Computed values

formula & system & method & remark & adsorption energy of the intact molecule, negative when bound [eV] \\
\hline
Ru(0001) surface covered by a quarter monolayer of oxygen on hcp sites in a (2×2) pattern & MoO2Cl2 adsorbed on a full inhibitor layer of aniline (bound by aniline → C6H6N* + ½ H2; 4.0 per nm²), slab cell with a surface area of 1.76 nm² & optB88-vdW//r2SCAN+rVV10 & not checked against measurements & -0.77 \\
clean W(110) surface & tetrakis(dimethylamido)hafnium adsorbed on a full inhibitor layer of FC6H4NH2 (bound by FC6H4NH2 → C6H5NF* + ½ H2; 2.7 per nm²), less one molecule per cell,, slab cell with a surface area of 1.48 nm² & r2SCAN+rVV10 & not checked against measurements & -1.17 \\
amorphous HfO$_2$ with 6.7 × 10¹⁴ F atoms/cm² & tricarbonyl(2,3-dimethylbutadiene)ruthenium adsorbed, slab cell with a surface area of 1.19 nm² & r2SCAN+rVV10 & not checked against measurements; one patch of a glass that a learned potential made; the slab has a lower form & -1.22 \\
clean (100) surface of TiN & tris(cyclopentadienyl)lanthanum adsorbed, slab cell with a surface area of 1.16 nm² & optB88-vdW//r2SCAN+rVV10 & not checked against measurements & -1.30 \\
amorphous SiO$_2$ with 4.1×10¹⁴ OH/cm² & bis(1-dimethylamino-2-propoxo)nickel adsorbed on a full inhibitor layer of (dimethylamino)trimethylsilane (bound by SiMe3(NMe2) + H* → SiC3H9* + C2H7N; 2.8 per nm²), less one molecule per cell,, slab cell with a surface area of 1.45 nm² & HSE06-D3(BJ)//r2SCAN+rVV10 & not checked against measurements; one patch of a glass that a learned potential made; the slab has a lower form & -0.97 \\
clean Cu(111) surface & tris(tert-butoxy)(hydroxy)silane adsorbed on a full inhibitor layer of butanethiol (bound by BuSH → C4H9S* + ½ H2; 6.1 per nm²), less one molecule per cell,, slab cell with a surface area of 1.48 nm² & rev-vdW-DF2//r2SCAN+rVV10 & not checked against measurements & -0.56 \\